Relaxed structures from a DFT study of Fe on Si's site at the C core of the basal 30° Shockley partial in SiC (P63mc)

They can include metastable forms and reference structures, such as a clean host or a free molecule. Learned potentials proposed many of the starting structures, and made any amorphous part.

The defect in the dipole's cell (C448FeSi447, charge -1, net moment 3 μB), relaxed in r2SCAN:
896
Lattice="19.1785 -20.1684 -0.681 18.2296 20.1684 0.7312 0 0 12.3107" pbc="T T T"
Si 11.853 0.225 0.035
Si 20.818 -2.2 0.13
C 15.385 -0.34 0.073
C 17.268 -17.957 0.193
Si 20.833 -17.331 0.197
C 20.884 -15.441 0.25
C 20.899 -5.354 0.241
Si 19.106 -4.729 0.229
C 19.056 -2.836 0.157
C 24.434 -2.799 0.183
Si 15.488 -2.227 0.195
Si 26.209 -2.137 0.195
C 15.551 -15.435 0.286
Si 19.112 -14.809 0.261
C 19.139 -12.914 0.292
C 24.499 -12.924 0.313
Si 15.584 -12.289 0.327
Si 20.924 -12.289 0.292
C 15.593 -10.407 0.327
C 20.932 -10.398 0.303
Si 17.37 -9.774 0.303
Si 22.713 -9.761 0.323
C 17.365 -7.884 0.286
C 22.707 -7.86 0.316
Si 15.585 -7.266 0.302
Si 20.919 -7.244 0.283
C 15.569 -5.387 0.276
Si 13.787 -4.772 0.327
Si 24.474 -4.695 0.277
C 13.755 -2.899 0.303
C 13.805 -12.905 0.366
C 10.256 -10.392 0.432
C 26.287 -10.401 0.382
Si 12.037 -9.775 0.38
Si 28.07 -9.768 0.447
C 12.034 -7.897 0.363
Si 10.254 -7.287 0.427
Si 26.285 -7.211 0.39
C 10.249 -5.42 0.438
C 26.282 -5.298 0.357
Si 10.249 -2.334 0.384
C 28.067 -7.854 0.474
Si 8.479 -4.786 0.51
Si 29.896 -4.699 0.542
C 31.674 -5.351 0.595
C 8.481 -2.913 0.558
C 29.941 -2.801 0.603
Si 8.654 0.243 0.638
C 3.221 -2.843 0.672
Si 5.001 -2.218 0.66
Si 31.755 -2.192 0.69
C 5.067 -0.324 0.762
C 31.88 -0.297 0.837
Si 3.323 0.314 0.784
Si 35.421 0.321 0.839
Si 30.143 0.344 0.91
C 3.421 2.205 0.875
Si 7.048 2.789 0.938
C 8.839 2.117 0.989
C 30.202 2.242 1.026
Si 33.739 2.845 0.962
C 7.086 4.689 0.993
Si 5.301 5.34 0.963
Si 7.111 7.861 1.037
Si 28.479 2.972 1.142
Si 10.694 5.291 1.111
Si 32.016 5.374 1.071
C 10.687 7.21 1.117
C 12.491 4.673 1.24
C 28.489 4.827 1.164
Si 26.709 5.421 1.24
C 26.707 7.297 1.233
Si 12.471 7.847 1.195
Si 28.487 7.905 1.175
C 12.464 9.752 1.21
Si 24.927 10.401 1.231
C 24.93 12.282 1.23
Si 12.473 12.922 1.245
C 24.998 2.253 1.314
Si 12.514 2.767 1.323
C 17.862 4.723 1.348
C 23.181 4.753 1.319
Si 16.07 5.34 1.312
Si 21.402 5.372 1.338
C 16.05 7.241 1.273
C 21.383 7.265 1.306
Si 17.825 7.872 1.298
Si 23.152 7.897 1.284
C 17.817 9.763 1.289
C 23.149 9.777 1.268
Si 14.247 10.386 1.257
Si 19.596 10.398 1.292
C 14.253 12.29 1.28
C 19.604 12.292 1.302
Si 17.828 12.914 1.309
Si 23.161 12.911 1.275
C 17.854 14.804 1.341
C 23.176 14.793 1.308
Si 16.083 15.437 1.339
Si 21.413 15.433 1.342
Si 25.073 0.353 1.434
C 14.335 2.18 1.407
C 19.704 2.215 1.421
Si 17.91 2.832 1.414
Si 23.222 2.865 1.368
C 16.133 17.334 1.401
Si 17.924 17.964 1.42
C 23.344 -0.297 1.522
Si 19.804 0.319 1.527
C 18.002 19.859 1.498
C 18.059 -0.324 1.564
Si 14.446 0.286 1.588
C 19.928 -17.959 1.722
Si 18.165 -17.329 1.74
C 16.4 -2.852 1.733
C 21.733 -2.823 1.692
Si 18.151 -2.211 1.683
Si 23.502 -2.181 1.686
C 12.668 -0.363 1.698
C 18.213 -15.44 1.794
Si 16.445 -14.806 1.825
Si 21.791 -14.814 1.797
C 21.817 -12.915 1.828
Si 18.251 -12.29 1.836
Si 23.605 -12.293 1.849
C 18.26 -10.403 1.841
Si 20.038 -9.768 1.838
C 20.032 -7.873 1.825
Si 18.249 -7.254 1.817
C 18.229 -5.368 1.781
C 23.583 -5.334 1.818
Si 16.443 -4.742 1.795
Si 21.783 -4.717 1.774
C 27.208 -2.72 1.815
Si 12.835 -2.243 1.819
C 16.47 -12.914 1.856
Si 12.923 -12.276 1.916
C 12.928 -10.4 1.911
C 23.609 -10.395 1.867
Si 14.703 -9.774 1.87
Si 25.393 -9.759 1.911
C 14.697 -7.887 1.851
C 25.388 -7.846 1.918
Si 12.914 -7.272 1.892
Si 23.598 -7.229 1.86
C 12.897 -5.394 1.88
Si 27.192 -4.654 1.902
Si 9.364 -9.774 1.981
C 9.362 -7.901 1.972
Si 7.591 -7.275 2.031
Si 28.966 -7.224 2.031
C 28.977 -5.317 2.049
Si 11.118 -4.766 1.961
C 11.074 -2.851 1.982
C 7.598 -5.403 2.059
Si 5.84 -4.748 2.115
Si 7.664 -2.258 2.137
Si 29.052 -2.159 2.143
Si 32.583 -4.723 2.159
C 5.874 -2.855 2.176
C 32.633 -2.825 2.228
Si 2.35 -2.207 2.222
C 7.808 -0.367 2.227
Si 34.433 -2.201 2.268
C 2.417 -0.312 2.301
Si 0.667 0.319 2.32
Si 6.019 0.289 2.292
Si 27.636 0.55 2.347
C 34.521 -0.306 2.367
Si 32.763 0.329 2.403
C 6.119 2.178 2.446
Si 4.342 2.822 2.431
C 29.274 -0.293 2.455
C 32.844 2.219 2.496
C 4.391 4.716 2.487
Si 9.779 2.724 2.611
Si 31.092 2.861 2.567
C 9.788 4.647 2.618
C 31.124 4.749 2.615
Si 8 5.309 2.555
C 8.006 7.224 2.581
Si 9.792 7.848 2.646
C 27.62 2.369 2.705
Si 29.369 5.419 2.695
C 13.373 7.228 2.748
C 29.375 7.295 2.706
C 9.786 9.757 2.675
Si 11.569 10.391 2.739
Si 25.851 2.918 2.823
C 25.826 4.791 2.797
Si 13.39 5.322 2.78
Si 24.052 5.397 2.843
C 18.72 7.254 2.844
C 24.042 7.282 2.82
Si 15.152 7.861 2.801
Si 20.492 7.884 2.843
Si 25.816 7.904 2.779
C 15.143 9.757 2.801
C 20.486 9.77 2.829
C 25.815 9.777 2.763
Si 16.925 10.392 2.826
Si 22.262 10.403 2.812
C 11.57 12.301 2.769
C 16.932 12.29 2.842
C 22.269 12.292 2.816
Si 15.153 12.914 2.829
Si 20.497 12.915 2.842
C 11.603 2.131 2.874
C 22.356 2.23 2.926
Si 15.234 2.817 2.933
Si 20.574 2.847 2.946
C 15.188 4.71 2.853
C 20.526 4.736 2.887
Si 18.741 5.358 2.881
C 15.179 14.807 2.862
C 20.518 14.802 2.875
Si 18.751 15.436 2.891
C 18.796 17.33 2.949
C 26.055 -0.246 2.988
Si 22.447 0.335 3.041
C 17.037 2.204 2.965
C 15.41 -0.338 3.12
C 20.703 -0.312 3.085
Si 17.151 0.307 3.079
C 19.055 -2.835 3.236
Si 20.816 -2.199 3.21
C 17.268 -17.957 3.27
Si 20.834 -17.332 3.272
C 20.885 -15.441 3.326
Si 19.112 -14.809 3.338
C 15.567 -5.381 3.35
C 20.898 -5.354 3.32
Si 19.106 -4.729 3.308
C 13.749 -2.874 3.345
C 24.45 -2.786 3.259
Si 15.495 -2.225 3.259
Si 26.237 -2.117 3.279
Si 11.797 0.248 3.289
C 15.551 -15.435 3.364
C 13.805 -12.905 3.444
C 19.139 -12.914 3.369
C 24.497 -12.921 3.39
Si 15.584 -12.289 3.403
Si 20.924 -12.289 3.369
C 15.593 -10.406 3.403
C 20.931 -10.398 3.38
Si 17.369 -9.773 3.381
Si 22.713 -9.762 3.4
C 12.033 -7.897 3.442
C 17.364 -7.882 3.362
C 22.706 -7.861 3.394
Si 15.584 -7.262 3.379
Si 20.919 -7.244 3.362
C 26.284 -5.298 3.433
Si 13.786 -4.76 3.393
Si 24.48 -4.689 3.354
C 10.256 -10.391 3.511
C 26.287 -10.401 3.459
Si 12.036 -9.776 3.457
Si 28.07 -9.767 3.524
Si 10.254 -7.287 3.497
Si 26.286 -7.21 3.466
C 10.25 -5.42 3.509
C 28.067 -7.854 3.551
Si 8.48 -4.789 3.598
Si 29.895 -4.7 3.625
Si 10.236 -2.317 3.62
C 31.673 -5.351 3.674
C 8.477 -2.917 3.664
C 3.221 -2.843 3.745
C 29.937 -2.803 3.693
Si 5.002 -2.219 3.732
Si 31.749 -2.188 3.775
C 5.079 -0.324 3.807
Si 3.328 0.313 3.843
C 31.86 -0.293 3.934
Si 8.595 0.263 3.859
Si 35.423 0.321 3.918
C 3.423 2.204 3.949
Si 30.102 0.352 4.005
Si 7.035 2.804 4.021
Si 33.739 2.846 4.039
Si 5.298 5.344 4.042
C 8.809 2.141 4.08
C 30.204 2.24 4.11
C 7.079 4.698 4.072
Si 32.017 5.374 4.148
Si 7.11 7.862 4.115
C 10.222 -0.505 4.169
Si 28.474 2.928 4.229
C 28.485 4.803 4.245
Si 10.698 5.297 4.187
C 10.689 7.215 4.193
C 12.501 4.69 4.311
Si 26.711 5.416 4.319
C 26.708 7.295 4.311
Si 12.472 7.852 4.272
Si 28.486 7.907 4.253
C 12.464 9.755 4.287
C 23.149 9.777 4.345
Si 14.248 10.388 4.334
Si 24.927 10.401 4.309
C 24.93 12.282 4.309
Si 12.473 12.922 4.323
C 24.998 2.262 4.388
Si 12.534 2.794 4.402
Si 23.222 2.866 4.443
C 17.863 4.725 4.427
C 23.181 4.754 4.397
Si 16.072 5.346 4.393
Si 21.401 5.373 4.415
C 16.051 7.245 4.352
C 21.383 7.265 4.384
Si 17.826 7.874 4.376
Si 23.152 7.897 4.361
C 17.818 9.765 4.367
Si 19.596 10.399 4.37
C 14.254 12.291 4.357
C 19.604 12.293 4.38
Si 17.829 12.914 4.387
Si 23.16 12.911 4.352
C 17.854 14.805 4.42
C 23.176 14.793 4.383
Si 16.083 15.437 4.417
Si 21.413 15.433 4.419
Si 25.113 0.37 4.495
C 14.358 2.191 4.478
C 19.705 2.215 4.5
Si 17.913 2.834 4.495
C 16.134 17.333 4.479
Si 17.925 17.964 4.499
C 18.054 -0.321 4.643
C 23.364 -0.288 4.583
Si 19.801 0.32 4.606
C 18.003 19.859 4.579
C 12.853 -0.365 4.737
Si 14.543 0.295 4.651
C 19.932 -17.96 4.799
Si 18.167 -17.33 4.818
C 16.391 -2.845 4.81
C 21.737 -2.82 4.767
Si 18.147 -2.209 4.761
Si 23.506 -2.173 4.759
C 18.214 -15.44 4.872
Si 16.445 -14.806 4.903
Si 21.787 -14.81 4.875
C 16.469 -12.913 4.934
C 21.815 -12.912 4.906
Si 18.251 -12.29 4.913
Si 23.604 -12.292 4.927
C 18.259 -10.403 4.919
C 23.609 -10.394 4.945
Si 14.707 -9.777 4.948
Si 20.038 -9.768 4.916
C 14.706 -7.896 4.928
C 20.031 -7.872 4.902
Si 18.247 -7.252 4.895
Si 23.598 -7.229 4.935
C 18.225 -5.366 4.859
C 23.584 -5.333 4.892
Si 16.438 -4.737 4.873
Si 21.785 -4.715 4.851
C 27.199 -2.73 4.896
Si 12.882 -2.255 4.893
Si 12.924 -12.274 4.994
C 12.929 -10.399 4.989
Si 25.393 -9.757 4.988
C 25.389 -7.845 4.995
Si 12.931 -7.285 4.968
C 12.93 -5.42 4.954
Si 11.158 -4.832 5.034
Si 27.189 -4.657 4.98
C 11.173 -3.004 5.044
Si 9.366 -9.768 5.059
C 9.366 -7.89 5.052
Si 7.59 -7.274 5.111
Si 28.966 -7.225 5.109
C 7.593 -5.402 5.139
C 28.974 -5.321 5.128
Si 5.833 -4.752 5.194
Si 32.584 -4.724 5.236
Si 7.611 -2.245 5.218
Si 29.023 -2.148 5.222
C 5.848 -2.866 5.255
C 32.638 -2.828 5.303
Si 2.358 -2.207 5.301
Si 34.435 -2.202 5.344
C 7.62 -0.353 5.319
C 2.438 -0.312 5.378
C 34.527 -0.307 5.442
Si 0.676 0.318 5.398
Si 5.934 0.306 5.381
C 29.162 -0.262 5.516
Si 32.774 0.33 5.472
C 6.095 2.193 5.523
Si 4.331 2.833 5.509
C 32.848 2.22 5.574
Si 31.096 2.863 5.641
C 4.383 4.723 5.564
Si 8.001 5.313 5.633
Si 9.799 2.742 5.677
C 9.793 4.659 5.693
C 31.126 4.751 5.692
C 8.005 7.227 5.659
Si 9.792 7.851 5.724
C 27.591 2.373 5.778
Si 29.371 5.421 5.764
C 13.373 7.236 5.826
C 29.377 7.296 5.78
C 9.786 9.759 5.752
C 25.816 9.78 5.84
Si 11.569 10.392 5.818
C 11.57 12.301 5.847
C 10.259 -0.503 5.911
C 11.637 2.16 5.922
Si 25.836 2.929 5.898
C 15.188 4.717 5.933
C 25.821 4.798 5.877
Si 13.39 5.331 5.862
Si 24.049 5.401 5.921
C 18.72 7.255 5.922
C 24.041 7.285 5.898
Si 15.152 7.864 5.88
Si 20.492 7.884 5.921
Si 25.817 7.906 5.856
C 15.144 9.759 5.879
C 20.486 9.771 5.907
Si 16.925 10.393 5.904
Si 22.262 10.404 5.89
C 16.933 12.291 5.92
C 22.27 12.293 5.895
Si 15.154 12.914 5.907
Si 20.497 12.916 5.92
C 15.18 14.806 5.94
C 25.948 -0.284 6.045
C 17.038 2.208 6.046
C 22.36 2.23 6.004
Si 15.232 2.824 6.017
Si 20.576 2.846 6.024
C 20.527 4.736 5.966
Si 18.742 5.359 5.96
C 20.52 14.803 5.953
Si 18.753 15.437 5.969
C 18.8 17.332 6.028
Si 22.457 0.336 6.111
Si 27.59 0.554 6.141
C 15.426 -0.327 6.219
C 20.71 -0.311 6.161
Si 11.897 0.273 6.209
Si 17.158 0.312 6.171
C 17.268 -17.957 6.348
C 19.056 -2.834 6.312
C 24.433 -2.799 6.338
Si 15.496 -2.214 6.347
Si 20.818 -2.199 6.286
Si 20.835 -17.332 6.352
C 15.551 -15.435 6.442
C 20.885 -15.441 6.405
Si 19.112 -14.809 6.416
C 19.139 -12.914 6.447
Si 20.924 -12.289 6.447
C 17.363 -7.881 6.441
Si 20.919 -7.243 6.439
C 15.565 -5.378 6.43
C 20.899 -5.353 6.397
Si 19.106 -4.728 6.385
Si 24.474 -4.695 6.432
C 13.751 -2.863 6.44
Si 26.209 -2.136 6.35
C 13.805 -12.905 6.522
C 24.497 -12.922 6.467
Si 15.584 -12.288 6.482
C 15.593 -10.405 6.483
C 20.932 -10.397 6.458
C 26.286 -10.398 6.536
Si 12.037 -9.773 6.536
Si 17.369 -9.772 6.459
Si 22.714 -9.761 6.478
C 12.034 -7.893 6.518
C 22.707 -7.86 6.471
Si 15.583 -7.26 6.457
Si 26.285 -7.21 6.545
C 26.282 -5.298 6.512
Si 13.785 -4.748 6.475
Si 10.264 -2.299 6.518
C 10.257 -10.391 6.588
Si 28.07 -9.767 6.602
C 28.067 -7.853 6.63
Si 10.256 -7.278 6.584
C 10.255 -5.406 6.594
Si 8.486 -4.775 6.665
Si 29.896 -4.699 6.697
C 8.496 -2.898 6.709
C 31.674 -5.35 6.751
C 3.224 -2.842 6.829
C 29.941 -2.801 6.758
Si 5.007 -2.217 6.818
Si 31.754 -2.192 6.845
Si 8.685 0.259 6.767
C 5.08 -0.324 6.918
Si 3.331 0.314 6.941
C 31.88 -0.297 6.993
Si 35.421 0.321 6.995
C 3.423 2.205 7.03
Si 30.142 0.344 7.066
C 8.831 2.131 7.13
Si 7.046 2.794 7.087
Si 33.739 2.845 7.117
C 7.081 4.694 7.147
Si 5.3 5.342 7.118
C 30.202 2.242 7.181
Si 32.016 5.374 7.226
Si 7.108 7.866 7.192
Si 28.479 2.972 7.297
C 28.489 4.827 7.319
Si 10.692 5.303 7.269
C 10.686 7.22 7.271
Si 28.487 7.905 7.33
C 12.496 4.703 7.386
Si 26.709 5.421 7.396
C 16.05 7.245 7.431
C 26.708 7.298 7.389
Si 12.471 7.851 7.352
Si 23.152 7.898 7.439
C 12.464 9.755 7.366
C 17.818 9.765 7.445
C 23.15 9.777 7.423
Si 14.248 10.388 7.413
Si 19.596 10.399 7.448
Si 24.927 10.402 7.388
C 14.254 12.291 7.435
C 24.93 12.283 7.387
Si 12.473 12.922 7.401
Si 23.161 12.912 7.432
C 24.998 2.253 7.469
Si 12.504 2.801 7.479
Si 23.222 2.865 7.524
C 17.863 4.726 7.506
C 23.181 4.753 7.475
Si 16.071 5.345 7.473
Si 21.401 5.372 7.494
C 21.383 7.265 7.462
Si 17.825 7.874 7.454
C 19.604 12.293 7.458
Si 17.828 12.915 7.464
C 17.854 14.805 7.497
C 23.178 14.795 7.466
Si 16.083 15.438 7.495
Si 21.414 15.433 7.499
Si 25.073 0.353 7.59
C 14.34 2.201 7.555
C 19.706 2.216 7.578
Si 17.913 2.834 7.574
C 16.133 17.334 7.557
Si 17.924 17.964 7.576
C 18.063 -0.322 7.725
C 23.344 -0.297 7.679
Si 14.476 0.304 7.726
Si 19.806 0.32 7.686
C 18.002 19.859 7.654
C 21.732 -2.822 7.848
Si 18.151 -2.209 7.839
Si 23.501 -2.181 7.842
C 12.757 -0.331 7.781
C 19.929 -17.959 7.877
Si 18.166 -17.329 7.895
C 18.213 -15.44 7.949
C 18.229 -5.366 7.936
Si 16.443 -4.739 7.95
Si 21.783 -4.717 7.93
C 16.399 -2.849 7.887
Si 16.445 -14.806 7.98
Si 21.791 -14.814 7.953
C 16.47 -12.914 8.011
C 21.816 -12.915 7.984
Si 18.251 -12.29 7.991
Si 23.604 -12.291 8.005
C 18.26 -10.403 7.996
C 23.609 -10.394 8.023
Si 14.702 -9.771 8.025
Si 20.039 -9.767 7.994
C 14.695 -7.882 8.005
C 20.032 -7.872 7.98
Si 12.913 -7.262 8.044
Si 18.248 -7.253 7.973
Si 23.598 -7.229 8.015
C 12.896 -5.38 8.029
C 23.583 -5.333 7.973
C 27.208 -2.72 7.97
Si 12.844 -2.189 7.982
Si 12.923 -12.275 8.072
C 12.928 -10.399 8.065
Si 9.365 -9.772 8.135
Si 25.393 -9.758 8.067
C 9.363 -7.897 8.125
C 25.388 -7.845 8.073
Si 11.122 -4.736 8.117
Si 27.192 -4.654 8.057
C 11.081 -2.803 8.135
Si 7.593 -7.269 8.186
Si 28.966 -7.224 8.187
C 7.604 -5.394 8.214
C 28.976 -5.317 8.205
Si 5.846 -4.743 8.271
Si 32.582 -4.723 8.314
C 5.887 -2.849 8.332
Si 7.684 -2.247 8.294
Si 29.052 -2.159 8.299
C 32.633 -2.825 8.383
Si 2.352 -2.207 8.378
Si 34.433 -2.202 8.423
C 7.851 -0.356 8.38
Si 6.042 0.292 8.448
C 2.42 -0.312 8.455
C 34.521 -0.306 8.523
Si 0.669 0.319 8.475
Si 27.635 0.55 8.502
C 29.274 -0.293 8.61
Si 32.763 0.329 8.558
C 6.123 2.181 8.599
Si 4.344 2.822 8.586
C 4.39 4.716 8.642
C 32.844 2.219 8.652
Si 9.767 2.747 8.747
Si 31.092 2.861 8.722
Si 7.991 5.323 8.71
C 7.999 7.234 8.736
C 9.766 4.672 8.768
C 31.124 4.749 8.771
Si 9.789 7.85 8.803
C 9.785 9.758 8.831
C 27.619 2.369 8.86
Si 13.385 5.32 8.941
Si 29.369 5.419 8.85
C 13.372 7.23 8.907
C 29.376 7.295 8.861
Si 25.817 7.905 8.934
C 25.815 9.778 8.918
Si 11.569 10.391 8.896
C 11.57 12.301 8.925
C 11.542 2.214 8.957
Si 25.851 2.918 8.979
C 15.186 4.71 9.012
C 20.526 4.736 9.044
C 25.827 4.791 8.953
Si 18.741 5.358 9.038
Si 24.053 5.398 8.998
C 18.72 7.254 9
C 24.042 7.283 8.976
Si 15.15 7.861 8.959
Si 20.491 7.884 8.999
C 15.143 9.758 8.958
C 20.486 9.771 8.985
Si 16.924 10.392 8.982
Si 22.262 10.404 8.967
C 16.932 12.291 8.998
C 22.269 12.292 8.972
Si 15.153 12.914 8.985
Si 20.497 12.916 8.998
C 15.179 14.807 9.018
C 20.519 14.803 9.031
Si 18.752 15.436 9.046
C 26.055 -0.246 9.144
C 17.034 2.203 9.121
C 22.356 2.23 9.082
Si 15.225 2.814 9.09
Si 20.574 2.847 9.103
C 18.797 17.33 9.105
C 20.701 -0.312 9.245
Si 17.144 0.306 9.24
Si 22.445 0.335 9.199
C 15.407 -0.341 9.275
C 17.269 -17.957 9.425
Si 20.836 -17.332 9.428
C 19.053 -2.835 9.393
C 24.45 -2.786 9.415
Si 15.491 -2.225 9.414
Si 20.815 -2.199 9.366
Si 26.237 -2.117 9.434
Fe 11.746 0.254 9.427
C 15.551 -15.435 9.519
C 20.885 -15.441 9.482
Si 19.112 -14.809 9.493
C 19.139 -12.914 9.524
C 24.495 -12.919 9.546
Si 20.924 -12.289 9.524
C 20.932 -10.398 9.535
Si 17.369 -9.773 9.536
C 17.364 -7.882 9.517
C 22.706 -7.861 9.55
Si 15.584 -7.262 9.534
Si 20.919 -7.244 9.517
C 15.567 -5.382 9.504
C 20.898 -5.354 9.476
Si 13.787 -4.758 9.544
Si 19.105 -4.729 9.463
Si 24.48 -4.689 9.509
C 13.75 -2.88 9.497
C 13.806 -12.905 9.599
Si 15.584 -12.289 9.558
C 15.593 -10.406 9.557
C 26.286 -10.399 9.616
Si 12.037 -9.773 9.611
Si 22.713 -9.762 9.556
C 12.034 -7.894 9.594
Si 10.255 -7.281 9.648
Si 26.286 -7.21 9.622
C 26.284 -5.298 9.588
C 10.256 -10.39 9.665
Si 28.07 -9.767 9.68
C 28.067 -7.854 9.707
C 10.253 -5.414 9.658
C 31.673 -5.351 9.829
Si 8.488 -4.775 9.754
Si 29.895 -4.7 9.78
C 8.493 -2.901 9.823
C 29.937 -2.803 9.848
Si 10.259 -2.263 9.803
C 3.224 -2.842 9.899
Si 5.007 -2.216 9.886
Si 31.749 -2.188 9.93
C 5.085 -0.322 9.958
Si 3.332 0.314 9.995
Si 8.614 0.284 10.04
C 31.86 -0.293 10.089
Si 35.424 0.321 10.072
C 3.425 2.205 10.105
Si 30.102 0.352 10.161
C 8.802 2.16 10.233
Si 7.033 2.811 10.177
Si 33.739 2.846 10.194
C 7.073 4.705 10.228
Si 5.296 5.347 10.198
C 30.204 2.24 10.265
Si 10.694 5.289 10.337
Si 32.017 5.374 10.303
C 10.687 7.212 10.349
Si 7.108 7.864 10.271
Si 28.474 2.928 10.384
C 28.485 4.803 10.4
Si 12.47 7.847 10.43
Si 28.486 7.908 10.408
C 12.464 9.752 10.444
C 10.196 -0.493 10.508
C 24.998 2.262 10.543
Si 12.498 2.736 10.514
C 12.492 4.668 10.463
Si 16.068 5.341 10.549
Si 26.711 5.416 10.474
C 16.05 7.242 10.509
C 21.383 7.265 10.539
C 26.709 7.295 10.466
Si 17.824 7.872 10.532
Si 23.153 7.898 10.516
C 17.817 9.764 10.523
C 23.15 9.778 10.5
Si 14.247 10.387 10.49
Si 19.596 10.398 10.525
Si 24.927 10.403 10.464
C 14.253 12.29 10.513
C 19.604 12.292 10.535
C 24.931 12.284 10.462
Si 12.473 12.922 10.479
Si 17.828 12.914 10.542
Si 23.161 12.913 10.506
C 23.178 14.796 10.537
C 14.335 2.167 10.625
Si 23.223 2.866 10.599
C 17.861 4.723 10.584
C 23.181 4.754 10.552
Si 21.402 5.373 10.571
C 17.854 14.804 10.575
Si 16.083 15.437 10.572
Si 21.414 15.434 10.573
C 16.134 17.333 10.634
C 23.365 -0.288 10.739
Si 25.113 0.37 10.651
C 19.702 2.214 10.656
Si 17.908 2.83 10.651
Si 17.925 17.964 10.653
C 18.003 19.859 10.733
C 18.043 -0.323 10.805
Si 14.485 0.266 10.787
Si 19.794 0.318 10.765
C 21.736 -2.82 10.923
Si 18.142 -2.211 10.918
Si 23.506 -2.173 10.915
C 19.932 -17.96 10.954
Si 18.167 -17.33 10.973
C 18.214 -15.44 11.027
Si 21.787 -14.81 11.032
C 18.225 -5.367 11.014
C 23.584 -5.334 11.048
Si 16.437 -4.741 11.029
Si 21.785 -4.716 11.006
C 16.387 -2.849 10.968
C 12.834 -0.477 10.951
Si 16.445 -14.806 11.058
C 16.469 -12.913 11.089
C 21.814 -12.912 11.062
Si 12.923 -12.275 11.148
Si 18.251 -12.29 11.068
Si 23.604 -12.292 11.084
C 12.928 -10.399 11.143
C 18.259 -10.403 11.074
C 23.609 -10.394 11.102
Si 14.707 -9.778 11.102
Si 20.038 -9.768 11.071
Si 25.393 -9.758 11.145
C 14.707 -7.898 11.083
C 20.031 -7.873 11.057
Si 12.931 -7.287 11.122
Si 18.247 -7.254 11.05
Si 23.598 -7.229 11.091
C 12.93 -5.425 11.109
Si 27.19 -4.657 11.136
C 27.199 -2.73 11.051
Si 12.881 -2.303 11.067
Si 9.366 -9.769 11.213
C 9.366 -7.89 11.203
C 25.388 -7.845 11.151
Si 11.153 -4.84 11.19
C 11.166 -3.021 11.215
Si 7.591 -7.273 11.263
Si 28.966 -7.226 11.265
C 7.594 -5.402 11.29
C 28.974 -5.321 11.284
Si 5.834 -4.75 11.348
Si 32.584 -4.724 11.391
C 5.848 -2.865 11.41
Si 7.612 -2.239 11.372
Si 29.023 -2.148 11.378
C 32.638 -2.828 11.459
Si 2.358 -2.207 11.454
Si 34.435 -2.202 11.499
C 2.438 -0.312 11.53
C 7.606 -0.346 11.484
Si 5.926 0.31 11.538
C 34.527 -0.307 11.597
Si 0.676 0.318 11.552
Si 32.774 0.33 11.627
C 29.162 -0.262 11.671
C 6.095 2.196 11.681
C 32.848 2.22 11.729
Si 4.331 2.835 11.667
C 4.383 4.725 11.721
Si 9.796 2.732 11.83
Si 31.096 2.863 11.796
C 31.126 4.751 11.847
Si 8.001 5.31 11.787
C 8.005 7.225 11.814
C 27.591 2.373 11.933
C 9.792 4.651 11.85
Si 29.371 5.421 11.919
C 29.376 7.296 11.935
Si 9.792 7.847 11.879
C 9.786 9.756 11.908
C 25.821 4.798 12.032
Si 13.382 5.307 12.011
C 13.37 7.221 11.983
Si 15.148 7.858 12.035
Si 25.817 7.906 12.01
C 15.142 9.755 12.035
C 25.816 9.78 11.995
Si 11.569 10.39 11.973
Si 22.262 10.404 12.044
C 11.569 12.3 12.002
C 22.27 12.293 12.049
C 11.626 2.127 12.081
Si 25.836 2.929 12.053
C 15.182 4.701 12.087
C 20.527 4.735 12.121
Si 18.742 5.357 12.114
Si 24.049 5.401 12.076
C 18.72 7.254 12.077
C 24.041 7.285 12.053
Si 20.492 7.884 12.076
C 20.486 9.771 12.062
Si 16.923 10.391 12.059
C 16.932 12.289 12.075
Si 15.153 12.913 12.062
Si 20.497 12.916 12.075
C 15.18 14.806 12.095
C 20.52 14.803 12.108
Si 18.753 15.437 12.124
C 10.21 -0.537 12.159
C 25.949 -0.284 12.2
C 17.027 2.201 12.2
C 22.359 2.23 12.159
Si 15.216 2.804 12.161
Si 20.575 2.846 12.179
C 18.8 17.332 12.182
C 20.709 -0.312 12.316
Si 17.133 0.305 12.329
Si 22.457 0.335 12.265
Si 27.59 0.554 12.296
